Simulation summary

At the r2SCAN level, rhombohedral Pt₆Pd₃Ca₂Sr (space group R-3m, no. 166) shows a principal EFG component Vzz at the Pt site of -19.6 ×10²¹ V/m² and an electric field gradient asymmetry η at the platinum nucleus of 0.62.
According to r2SCAN, orthorhombic Zn₂AuZr (space group Cmcm, no. 63) has a principal EFG component Vzz at the Au site of 11.2 ×10²¹ V/m² and an electric field gradient asymmetry η at the gold nucleus of 0.59.
According to r2SCAN, hexagonal Zn₃CuPt₂Hf₃ (space group P-62m, no. 189) has a principal EFG component Vzz at the Hf site of 16.3 ×10²¹ V/m², an electric field gradient asymmetry η at the hafnium nucleus of 0.23, an absolute value of eQV_zz/h at the hafnium nucleus of 1327 MHz, a highest NQR transition frequency for Hf of 283 MHz, a principal EFG component Vzz at the Pt site of 36.5 ×10²¹ V/m² and an electric field gradient asymmetry η at the platinum nucleus of 0.00.
At the r2SCAN level, tetragonal AuAgTiHf (space group P4mm, no. 99) shows a principal EFG component Vzz at the Hf site of 10.5 ×10²¹ V/m², an absolute value of eQV_zz/h at the hafnium nucleus of 860 MHz and a highest NQR transition frequency for Hf of 184 MHz.
At the r2SCAN+rVV10 level, monoclinic AuPCl₄ (space group P2₁/c, no. 14) shows a principal EFG component Vzz at the Au site of -49.4 ×10²¹ V/m², an electric field gradient asymmetry η at the gold nucleus of 0.36, an absolute value of eQV_zz/h at the gold nucleus of 654 MHz and a highest NQR transition frequency for Au of 334 MHz.
At the r2SCAN level, RbHgF5 (space group C2/m) shows a principal EFG component Vzz at the Hg site of -35.7 ×10²¹ V/m² and an electric field gradient asymmetry η at the mercury nucleus of 0.03.
At the r2SCAN+rVV10 level, monoclinic AuCs₃HF (space group P2₁/m, no. 11) shows a principal EFG component Vzz at the Au site of 1.23 ×10²¹ V/m², an electric field gradient asymmetry η at the gold nucleus of 0.23, an absolute value of eQV_zz/h at the gold nucleus of 16.3 MHz and a highest NQR transition frequency for Au of 8.23 MHz.
According to r2SCAN, orthorhombic AlGaAuZr (space group Pmmm, no. 47) has a principal EFG component Vzz at the Au site of 20.1 ×10²¹ V/m² and an electric field gradient asymmetry η at the gold nucleus of 0.42.
According to r2SCAN, tetragonal InIr₂Fe₄Si (space group P-4m2, no. 115) has a principal EFG component Vzz at the Si site of -0.11 ×10²¹ V/m².
According to r2SCAN+rVV10, monoclinic HgSr₄I₈ (space group Cm, no. 8) has a principal EFG component Vzz at the Hg site of -1.43 ×10²¹ V/m², an electric field gradient asymmetry η at the mercury nucleus of 0.10, an absolute value of eQV_zz/h at the mercury nucleus of 13.4 MHz and a highest NQR transition frequency for Hg of 6.69 MHz.
According to r2SCAN, tetragonal Al₄IrEuSi₂ (space group P4/mmm, no. 123) has a principal EFG component Vzz at the Ir site of -0.33 ×10²¹ V/m² and an electric field gradient asymmetry η at the iridium nucleus of 0.00.
At the r2SCAN level, monoclinic IrLiFr₃O₄ (space group C2/c, no. 15) shows a principal EFG component Vzz at the Ir site of 51.0 ×10²¹ V/m² and an electric field gradient asymmetry η at the iridium nucleus of 0.14.
At the r2SCAN level, orthorhombic IrCo₂ (space group Pnma, no. 62) shows a principal EFG component Vzz at the Ir site of 2.77 ×10²¹ V/m², an electric field gradient asymmetry η at the iridium nucleus of 0.70, an absolute value of eQV_zz/h at the iridium nucleus of 54.6 MHz and a highest NQR transition frequency for Ir of 29.4 MHz.
At the r2SCAN level, rhombohedral Zn₁₂IrMg₆ (space group R-3, no. 148) shows a principal EFG component Vzz at the Ir site of -9.03 ×10²¹ V/m² and an electric field gradient asymmetry η at the iridium nucleus of 0.00.
According to r2SCAN, Ba4AgP (space group P4/mmm) has a principal EFG component Vzz at the Ba site of 4.63 ×10²¹ V/m², an electric field gradient asymmetry η at the barium nucleus of 0.53, an absolute value of eQV_zz/h at the barium nucleus of 26.4 MHz, a highest NQR transition frequency for Ba of 13.8 MHz, a principal EFG component Vzz at the Ag site of -1.74 ×10²¹ V/m² and an electric field gradient asymmetry η at the silver nucleus of 0.00.
At the r2SCAN+rVV10 level, triclinic C₁₃H₂₁Cl₂Ir (space group P-1, no. 2) shows a principal EFG component Vzz at the Ir site of 23.5 ×10²¹ V/m², an electric field gradient asymmetry η at the iridium nucleus of 0.85, an absolute value of eQV_zz/h at the iridium nucleus of 464 MHz and a highest NQR transition frequency for Ir of 258 MHz.
According to r2SCAN, AgPtAuO4 (space group Imma) has a principal EFG component Vzz at the Au site of -16.1 ×10²¹ V/m², an electric field gradient asymmetry η at the gold nucleus of 0.96, an absolute value of eQV_zz/h at the gold nucleus of 213 MHz and a highest NQR transition frequency for Au of 122 MHz.
At the r2SCAN level, tetragonal SnAlAu (space group P4/nmm, no. 129) shows a principal EFG component Vzz at the Au site of 3.69 ×10²¹ V/m², an electric field gradient asymmetry η at the gold nucleus of 0.00, an absolute value of eQV_zz/h at the gold nucleus of 48.8 MHz and a highest NQR transition frequency for Au of 24.4 MHz.
According to r2SCAN, tetragonal ordered ZrFeIrGa₀.₅Al₀.₅ (space group P-4m2, no. 115) has a principal EFG component Vzz at the Ir site of -1.94 ×10²¹ V/m², an electric field gradient asymmetry η at the iridium nucleus of 0.31, an absolute value of eQV_zz/h at the iridium nucleus of 38.2 MHz and a highest NQR transition frequency for Ir of 19.4 MHz.
At the r2SCAN level, hexagonal GaZrPt₂ (space group P6₃/mmc, no. 194) shows a principal EFG component Vzz at the Pt site of -13.2 ×10²¹ V/m² and an electric field gradient asymmetry η at the platinum nucleus of 0.00.
According to r2SCAN, orthorhombic AuTiSi₂ (space group Cmcm, no. 63) has a principal EFG component Vzz at the Au site of -16.9 ×10²¹ V/m² and an electric field gradient asymmetry η at the gold nucleus of 0.40.
At the r2SCAN level, Sc4AuC3 (space group P63/mmc) shows a principal EFG component Vzz at the Au site of 18.1 ×10²¹ V/m², an electric field gradient asymmetry η at the gold nucleus of 0.00, an absolute value of eQV_zz/h at the gold nucleus of 240 MHz and a highest NQR transition frequency for Au of 120 MHz.
According to r2SCAN, monoclinic Zn₂PtSr₆ (space group P2₁/c, no. 14) has a principal EFG component Vzz at the Pt site of 3.55 ×10²¹ V/m², an electric field gradient asymmetry η at the platinum nucleus of 0.63, a principal EFG component Vzz at the Zn site of -2.22 ×10²¹ V/m², an electric field gradient asymmetry η at the zinc nucleus of 0.42, an absolute value of eQV_zz/h at the zinc nucleus of 6.54 MHz and a highest NQR transition frequency for Zn of 1.90 MHz.
At the r2SCAN+rVV10 level, monoclinic NbS₄I (space group C2/c, no. 15) shows a principal EFG component Vzz at the Nb site of 3.21 ×10²¹ V/m², an electric field gradient asymmetry η at the niobium nucleus of 0.64, an absolute value of eQV_zz/h at the niobium nucleus of 24.8 MHz, a highest NQR transition frequency for Nb of 4.00 MHz, a principal EFG component Vzz at the I site of 89.0 ×10²¹ V/m² and an electric field gradient asymmetry η at the iodine nucleus of 0.19.